DFT results

Crystal; Case; Method; Remark; Result
the reaction Ir(hfac)(CO)2* → Ir(hfac)(CO)* + CO* on Ir(100); hfac: hexafluoroacetylacetonate; rev-vdW-DF2; "this method missed its lab check; the barrier may be too low, as DFT didn't follow the whole path; it probably has a faster way to split"; "activation energy (E_a) relative to the adsorbed reactant state 0.15 eV; E_TS relative to the gas-phase reactant -3.37 eV"
CO2* → CO* + O* on Rh(211) with 7.5 × 10¹⁴ O atoms/cm² present beforehand; supercell area of 1.07 nm²; r2SCAN+rVV10//rev-vdW-DF2; "the same calculation in rev-vdW-DF2 missed its lab check on clean surfaces' barriers; the barrier may be too high, as the path starts above the reactants' lowest state; the layer rearranges into a higher form than its reference, and a lower one may exist; the slab's lower magnetic state isn't used"; "activation energy (E_a) relative to the adsorbed reactant state 1.02 eV; E_a of the reverse step, with the products adsorbed apart as the reference 0.60 eV; E_TS relative to the gas-phase reactant 0.62 eV"
reaction MoH2(EtCp)2* → MoH(EtCp)2* + H* on Mo(110) precovered with 9.1 O per nm²; supercell area of 1.75 nm²; r2SCAN+rVV10//rev-vdW-DF2; "the same calculation in rev-vdW-DF2 missed its lab check on clean surfaces' barriers; an adsorbate's ring lies on the surface, and has nearly left its metal"; activation energy (E_a) relative to the adsorbed reactant state 0.26 eV